Compound & Case & Functional & Remark & Quadrupole coupling C_Q of ⁶⁷Zn [MHz] \\
\hline
a-InGaZnO4 (cooling rate 3 K/ps) & Zn atom (bonded to 4 O; 2.67 Å from the defect) at an O vacancy holding one H (charge -1; as H on metal; the missing O was bonded to 1 Ga and 2 Zn; nearest metals Ga at 1.8 Å, Zn at 2.0 Å, Zn at 2.7 Å, Ga at 3.0 Å and Ga at 3.3 Å) & LAK on r2SCAN geometries & such values missed their lab check; a learned potential made the glass; metals trap two of the electrons, and in HSE06 such forms are almost never as stable as charge +1; includes a lasting rearrangement of the glass & -19.0 \\